Compound  Space group  Functional  Result  experiment
copper zinc silicon sulfide (Cu2ZnSiS4)  I-42m, No. 121  DFT-HSE06  calculated least direct gap 2.59 eV  Cu2ZnSiS4 (wurtz-stannite, Pmn21): smallest direct gap = 3.39 eV (single crystal, E perpendicular to c, extrapolated to 0 K, piezoreflectance)
Ca4Sb2Te  I-42d, No. 122  DFT-HSE06  calculated least direct gap 2.08 eV; calculated band gap with spin-orbit coupling 1.66 eV  -
Ca2RuO4  Pbca  DFT-r2SCAN  calculated least direct gap 0.60 eV  -
ordered Hg0.5Zn0.5Se0.75S0.25  C2, No. 5  r2SCAN+rVV10  calculated least direct gap 0.54 eV  -